DFT (PBE) run on NbWMo in Fmm2, (100) surface, 4.8 Å film finished: work function φ = 3.85 eV
r2SCAN meta-GGA run on β-cristobalite silicon(IV) oxide in I-42d, (110) surface, 8.9 Å thick film finished: E_vac − E_VBM = 8.52 eV [lab value: SiO2 (amorphous): ionisation energy 9.4 eV]